Simulation summary

MgIn2HfN4 (space group No. 10) | sX-LDA | calculated smallest direct gap: 2.708 eV | median energy of the optical transitions: 6.482 eV